{"formula": "C9H19NO7", "sg": "P1", "xc": "r2SCAN+rVV10", "electron mass (at 11° from the normal to the bc plane) [m_e]": 6.7, "electron mass (along b) [m_e]": 21}
{"formula": "IrCu2Zn8", "sg": "Immm", "xc": "r2SCAN", "states at the Fermi level [per eV per atom]": 0.25}
{"formula": "Cs3Bi2Br6Cl3", "sg": "P-3m1", "xc": "r2SCAN+rVV10", "electron mass (in the ab plane) [m_e]": 0.36, "electron mass (along c) [m_e]": 0.78}
{"formula": "NbVPd6", "sg": "P4/mmm", "xc": "r2SCAN", "volume [Å³/atom]": 15.1}